Computed values

Crystal  Space group  System  Method  Volume [Å³ per atom]
Al<sub>3</sub>Ru<sub>2</sub>  No. 164  -  r2SCAN-L  15.4
Cu<sub>4</sub>S<sub>3</sub>O  No. 121  under 7.5 GPa  r2SCAN  14.6
HgMg<sub>5</sub>S<sub>2</sub>Se<sub>2</sub>Te<sub>2</sub>  No. 1  -  r2SCANh  27.5
CuTi<sub>3</sub>N<sub>2</sub>  No. 194  -  HSE06  11.4